Simulation summary

crystal & space group & system & method & remark & minimum W–As interatomic distance in charge state 0 [angstrom] & distance of the W atom from the lattice site, charge 0 [angstrom] \\
\hline
luzonite Ga3AlAs4 & P-43m & W on Ga's site, an ordered alloy & DFT (r2SCAN) & this charge state isn't settled & 2.46 & 0.01 \\